{"compound": "InTi3N", "space_group": "Pm-3m, No. 221", "system": "uniaxial strain ε = +4.5% along [001]", "method": "AM05", "lowest optical phonon frequency at Γ (imaginary shown as negative) [cm^-1]": 165.0}
{"compound": "fergusonite NbLaO4", "space_group": "C2/c, No. 15", "system": "(001) biaxial strain, ε = -2.4%", "measured": "unstrained NbLaO4 (fergusonite, C2/c): refractive index = 2.077 (single crystal, least principal value)", "method": "DFT-r2SCAN", "lowest optical phonon frequency at Γ (imaginary shown as negative) [cm^-1]": 116.6, "average high-frequency dielectric constant": 4.538, "long-wavelength refractive index n∞ averaged over polarisation directions": 2.130}
{"compound": "GaAl3As3Sb", "space_group": "Pmm2", "method": "DFT-r2SCAN", "lowest optical phonon frequency at Γ (imaginary shown as negative) [cm^-1]": 66.19, "mean κ_lat (T = 300 K) [W/(m K)]": 36.52, "mean phonon thermal conductivity κph at 300 K, excluding phonon-isotope scattering [W/(m K)]": 37.16}
{"compound": "Sn2ZrS4Se2", "space_group": "Cm, No. 8", "system": "(010) plane strained biaxially by +1.5%, remaining dimensions unchanged", "method": "r2SCAN+D3(BJ)", "lowest optical phonon frequency at Γ (imaginary shown as negative) [cm^-1]": 41.04}
{"compound": "Al2PdPtZr2", "space_group": "P-6m2, No. 187", "method": "DFT-PBEsol", "lowest optical phonon frequency at Γ (imaginary shown as negative) [cm^-1]": 65.86, "phonon-limited basal-plane resistivity at 300 K [uOhm cm]": 72.76, "c-axis electron-phonon resistivity at 300 K [uOhm cm]": 22.06, "dimensionless electron–phonon coupling λel-ph": 0.800, "conduction-electron mean free path at 300 K [nm]": 3.022}
{"compound": "Sn2PbZnP3Sb", "space_group": "P1, No. 1", "system": "(100) biaxial strain, ε = -0.5%", "method": "GAM", "lowest optical phonon frequency at Γ (imaginary shown as negative) [cm^-1]": 54.05}
{"compound": "NiGaP", "space_group": "F-43m", "method": "DFT-PBEsol", "lowest optical phonon frequency at Γ (imaginary shown as negative) [cm^-1]": 219.3, "dimensionless electron–phonon coupling λel-ph": 0.405, "conduction-electron mean free path at 300 K [nm]": 6.791}
{"compound": "Al5Ag", "space_group": "Pmmm, No. 47", "method": "MACE-MPA-0 (machine-learned potential)", "lowest optical phonon frequency at Γ (imaginary shown as negative) [cm^-1]": 71.51}
{"compound": "OsCsF6", "space_group": "R-3m, No. 166", "method": "DFT-r2SCAN", "lowest optical phonon frequency at Γ (imaginary shown as negative) [cm^-1]": -37.88}
{"compound": "Ni5Ta", "space_group": "Cmmm, No. 65", "system": "(001) biaxial strain, ε = -2.25%", "method": "DFT-r2SCAN", "lowest optical phonon frequency at Γ (imaginary shown as negative) [cm^-1]": 148.2}
{"compound": "L12 Al3Ti", "system": "under +3% shear between [110] and [001]", "method": "DFT-r2SCAN", "lowest optical phonon frequency at Γ (imaginary shown as negative) [cm^-1]": 268.1}
{"compound": "ordered Mg3In0.5Al0.5", "space_group": "P4/mmm, No. 123", "method": "PET-MAD-S 1.6 (machine-learned potential)", "lowest optical phonon frequency at Γ (imaginary shown as negative) [cm^-1]": 93.39}
{"compound": "CoLaH6", "space_group": "R-3m, No. 166", "method": "GAM", "lowest optical phonon frequency at Γ (imaginary shown as negative) [cm^-1]": 63.94, "average high-frequency dielectric constant": 7.942, "long-wavelength refractive index n∞ averaged over polarisation directions": 2.818, "birefringence n∥ − n⊥ relative to the optic axis": 0.088}
{"compound": "Si", "space_group": "Ia-3", "system": "at 2 GPa", "method": "PET-OMAD-S (machine-learned potential)", "lowest optical phonon frequency at Γ (imaginary shown as negative) [cm^-1]": 68.94}
{"compound": "ordered K0.5Rb1.5PtH2", "space_group": "P-4m2, No. 115", "method": "DFT-r2SCAN", "lowest optical phonon frequency at Γ (imaginary shown as negative) [cm^-1]": 34.18, "average high-frequency dielectric constant": 3.220, "long-wavelength refractive index n∞ averaged over polarisation directions": 1.794, "birefringence n∥ − n⊥ relative to the optic axis": -0.018}
{"compound": "WGe2", "space_group": "I4/mmm", "system": "-1% uniaxial strain along [110]", "method": "optB88-vdW", "lowest optical phonon frequency at Γ (imaginary shown as negative) [cm^-1]": 152.2}